Computed values

We ran VASP (HSE06 single points, Freysoldt) on VO3 (threefold site) adjacent to Ta and Sr in HfO2 with Δμ(O) = −1 eV and found that its thermal depth of the first trapped electron is 1.76 eV, its relaxation energy E_rel of the first electron is 1.38 eV, its effective U is 0.308 eV and its binding energy (BE) is 2.29 eV.